Simulation summary

## a-InGaZnO4 with OH coverage of 6.9 nm⁻², O atom (in C6H15O3Ti; bonded to C and Ti) of the adsorbed product of the step O-Ti(OiPr)3* + H2O → O-Ti(OH)(OiPr)2* + iPrOH (earlier: Ti(OiPr)4 binds at O-H and loses OiPr as iPrOH), adsorbed at a surface density of 0.86 × 10¹⁴ per cm²
r2SCAN+rVV10 results
remark: one small patch, and a learned potential made the glass; the surface is metastable, as it has a lower form; the product may have lower forms
bond length O-C: 1.42 Å
bond length O-Ti: 1.81 Å
height above the adsorbate-free surface's top heavy atom: 1.6 Å

## bare (111)-oriented gold surface, ordered monolayer of the phosphonic acid C2H7O3P (R-PO(OH)2 → RPO3H* + ½ H2, R = ethyl), packing density 3.92 molecules/nm², 2 per supercell
rev-vdW-DF2 results
remark: this kind of calculation missed its lab check; such changes were mostly too negative; without the herringbone reconstruction
change in work function on coating: -0.75 eV